Simulation summary

the reaction Ni(CH2CHCH2)(Cp)* → Ni(CH2CHCH)(Cp)* + H* on Si-terminated NiSi2(111) precovered with 7.8 Cl per nm², 1.15 nm² cell; optB88-vdW//rev-vdW-DF2 (remark: the same calculation in rev-vdW-DF2 missed its lab check on clean surfaces' barriers; the surface itself rearranges; the layer rearranges into a higher form than its reference, and a lower one may exist); barrier height from the adsorbed reactant to the transition state: 2.31 eV; transition-state level on the energy profile, with the gas-phase reactant as zero: 1.46 eV
clean Si(001)-2x1 with its in-plane lattice constant changed by −3.0%, reaction Bi (adatom) + Si (top layer) → Bi (top layer) + Si (adatom) (incorporation of an adatom), surface cell area 2.22 nm²; r²SCAN+rVV10 (remark: not checked against measurements); incorporation energy (negative if favorable): -0.17 eV
the gas-phase protolysis Pt(CH3)3Cp + CH3SH → Pt(CH3S)(CH3)2Cp + CH4; ωB97M-V//ωB97X-D3(BJ) (remark: this method missed its lab check on transition metals' reaction enthalpies); 298 K reaction enthalpy: -66.8 kJ mol⁻¹; ΔG of reaction at 100 °C and 1 bar: -51.8 kJ mol⁻¹; ΔG of reaction at 200 °C and 1 bar: -48.0 kJ mol⁻¹; ΔG of reaction at 300 °C and 1 bar: -44.2 kJ mol⁻¹; ΔG of reaction at 400 °C and 1 bar: -40.4 kJ mol⁻¹
alpha-cristobalite SiO2 (101) surface carrying 4.9 × 10¹⁴ single silanols/cm², band of the antisymmetric C-H stretch of CH3 bonded to N (the higher in wavenumber of 2 such; 5 modes per cell) at the reacting site after the step Mg-O-H* + Hf(NMe2)4 → Mg-O-Hf(NMe2)3* + HNMe2 (earlier: MgCp2 binds at O-H and loses Cp as CpH, then H2O replaces the grafted group's Cp with OH, releasing CpH), 1.6 nm² supercell; DFT (PBEsol) (remark: not checked against measurements; the product may have lower forms; rough, from few k-points); absolute IR intensity A per cell (E ∥ surface, both directions summed): 71 km/mol
added rhodium atom in amorphous silicon oxycarbide with 9% C and no H, charge -1, Fermi level at the gap centre, ⟨lowest-energy site⟩ averaged over the simulation cells; PBEsol on r²SCAN geometries (remark: not checked against measurements; the glass is a bond-switching model); solution energy relative to bulk Rh: 3.12 eV; solution energy relative to a free rhodium atom: -3.56 eV
an O vacancy with added 2 H near the interface of Al2O3 on In0.5Ga0.5As(110), 0.3 Å into the amorphous Al2O3 from interface 1, the upper (110) face of In0.5Ga0.5As against Al2O3; DFT (r2SCAN) (remark: one site in one model; one charge is only metastable; includes a wider rearrangement of the stack; the same calculation in HSE06 missed its lab check); +2/+1 CTL relative to the In0.5Ga0.5As VBM: 1.69 eV
short-circuited V(001)/PbZr0.5Ti0.5O3(001)/V(001) capacitor with a tetragonal P4mm film, 16 cation planes thick, ending in (Zr,Ti)O2 below and PbO above, ordered alloy, bcc V strained to fit the film, single domain, polarized away from the top interface; r²SCAN+rVV10 (remark: not checked against measurements; the electrode is strained by up to 5.3%; an interface reacted; carriers spilled into the film in r2SCAN+rVV10, so barriers and fields reflect a pinned band edge, not the interface); electric field in the film perpendicular to the interfaces (positive in the polarisation direction): -5.0 MV/cm
Mo atom inserted into amorphous Sc2O3, charge state 0, averaged over cells; DD-PBE0 on r²SCAN geometries (remark: not checked against measurements; a learned potential made the glass; a lower path may be missing); barrier to diffuse 10 Å from its lowest-energy site: 2.49 eV
hexagonal La2O3 (space group P-3m1), F-for-O substitution paired with a La monovacancy, charge -3, spin 1/2, on the O site with 4 La at a mean 2.39 Å, about Cs symmetry, nucleus: La with 7 O at 2.37 to 2.80 Å, 3.86 Å from the atom with the most spin; r²SCAN on HSE06 geometries (remark: hardly checked against measurements for such a metal; the orbital term is left out, and may be large; the isotropic part lacks core polarization); isotropic part of the ¹³⁹La hyperfine tensor: -6.98 MHz; ¹³⁹La dipolar hyperfine term A_dip (A∥ = A_iso + 2A_dip): 4.01 MHz
wurtzite GaN, Al-for-Ga substitution paired with a N monovacancy, M_tot = 0 μ_B at q = +3, M_tot = 1 μ_B at q = +2; hybrid DFT (HSE06) (remark: one charge is never the lowest (negative U); the pair isn't bound at some charges; from an extrapolated curve; such barriers missed their lab check, and real ones can be far lower); classical barrier for electron capture at charge state +3 (configuration-coordinate diagram): 0.74 eV
a shorted capacitor of polar (Pca21) Hf0.5Zr0.5O2 (001) between N-ended TiN(111) electrodes, 8 cation planes thick, ordered alloy, rock-salt TiN strained to fit the film, abrupt single-domain model, polarization counted from cubic fluorite, with 1/2 O added and 1/2 H added for each outermost cation at its top interface; PBEsol on r²SCAN+rVV10 geometries (remark: not checked against measurements; an electrode reconstructed; such voltages were far off in lab checks, mostly with the wrong sign); built-in voltage (ΦBn,top − ΦBn,bottom)/q at D = 0: -0.34 V
the gas-phase oxidative addition Ru(dmbd)(CO)2 + HF → RuH(dmbd)F(CO)2, dmbd: 2,3-dimethylbutadiene; r²SCAN-D4//ωB97X-D3(BJ) (remark: the same calculation in ωB97M-V missed its lab check on transition metals' reaction enthalpies); 298 K reaction enthalpy: -47.8 kJ mol⁻¹
3-layer stack of α-In2Se3-type In2S3 (fourfold side up) in AcBbA BaCcB CbAaC stacking, anion positions in capital letters, lowest atomic plane first; rev-vdW-DF2 (remark: not checked against measurements; rough, as the gap is nearly or fully closed); ΔV (top vacuum − bottom vacuum): 2777.4 mV; out-of-plane 2D polarisation (positive upwards): 24.592 pC/m
a shorted capacitor of polar (Pca21) ZrO2 (001) between Ti-ended TiN(111) electrodes, 8 cation planes thick, rock-salt TiN strained to fit the film, abrupt single-domain model, polarization counted from cubic fluorite, with 1/2 O removed and 1/2 N added for each outermost cation at its top interface, polarized away from the top interface; r²SCAN+rVV10 (remark: not checked against measurements; a band edge is near the Fermi level in r2SCAN+rVV10, so carriers may spill into the film); electric field in the film perpendicular to the interfaces (positive in the polarisation direction): -4.1 MV/cm
orthorhombic antipolar ZrO2 (space group No. 61, Pbca) containing gallium on 6.25% of its cation sites and charge-balancing oxygen vacancies on 1.56% of its O sites, in-plane lattice fixed to the polar phase's (001) plane at +1% biaxial strain, most stable orientation of this phase, one Zr30Ga2O63 special quasirandom structure; DFT-LDA (remark: not checked against measurements); calculated band gap (counting any defect levels): 3.56 eV
BiSbTe3 (space group P2/m), As-for-Te substitution, ordered alloy, site 2n, 1 × Sb + 2 × Bi at ⟨d⟩ = 3.04 Å; r²SCAN+rVV10; arsenic Bader net charge at a total defect charge of -1: -0.49 e